First-principles data

Calculations on orthorhombic Br₆SiTb₄ (Pbam) with r2SCAN+rVV10 yield a DOS at EF of 0.29 per eV per atom.
Calculations on orthorhombic CaGa₄Mn (Pmma) with DFT-r2SCAN yield a DOS at EF of 0.41 per eV per atom.
Calculations on BaAgZn2 (R3m) with DFT-r2SCAN yield a DOS at EF of 0.52 per eV per atom.
With DFT-r2SCAN, we obtain for La2Sc2Sn2O (I4/mmm) a DOS at EF of 0.33 per eV per atom.
With DFT-r2SCAN, we obtain for Ti4W2Ga3C3 (C2/c) a DOS at EF of 0.31 per eV per atom.
Calculations on tetragonal HRhSiTh (P4/nmm) with DFT-r2SCAN yield a DOS at EF of 0.37 per eV per atom.
Calculations on YFeAl (Amm2) with DFT-r2SCAN yield a DOS at EF of 0.57 per eV per atom.
With DFT-r2SCAN, we obtain for orthorhombic CoInMn₂ (Imm2) a DOS at EF of 0.35 per eV per atom.